First-principles data

## Pb5SSe2Te2(001) surface [#71], d_slab = 11.0 Å
WC results
remark: doubtful: it includes the strain energy of another functional's geometry
surface energy: 0.64 J/m2

## Sc3Pd2Cu(10-10) surface [#164], d_slab = 11.9 Å
PBEsol results
surface energy: 1.52 J/m2

## SnGe4S2Te3(11-20) surface [#160], d_slab = 6.1 Å
PBEsol results
surface energy: 0.41 J/m2

## ScPtNiSn(110) surface [#216], d_slab = 9.0 Å
r²SCAN results
surface energy: 1.16 J/m2

## Ti2MoAu(110) surface [#123], d_slab = 9.1 Å
MACE-MPA-0 (machine-learned potential) results
surface energy: 1.85 J/m2

## MgHN(110) surface [#40], d_slab = 5.3 Å
r²SCAN results
surface energy: 1.08 J/m2

## V2Pd5 [C2/c], (001) surface, 3.5 Å film
r²SCAN results
remark: doubtful: it includes the strain energy of another functional's geometry
surface energy: 1.85 J/m2

## TiPt7(100) surface [#139], d_slab = 9.7 Å
r²SCAN results
surface energy: 2.21 J/m2

## Ti3Te4(110) surface [#12], d_slab = 10.7 Å
PBEsol results
surface energy: 0.83 J/m2

## WNiSi(001) surface [#62], d_slab = 10.4 Å
BEEF-vdW results
remark: doubtful: it includes the strain energy of another functional's geometry
surface energy: 2.68 J/m2

## Sr2AgGa(110) surface [#123], d_slab = 8.1 Å
HSE06 results
remark: doubtful: it includes the strain energy of another functional's geometry
surface energy: 0.51 J/m2

## Pb4O2SBr2(010) surface [#12], d_slab = 4.1 Å
LDA results
remark: doubtful: it includes the strain energy of another functional's geometry
surface energy: 0.44 J/m2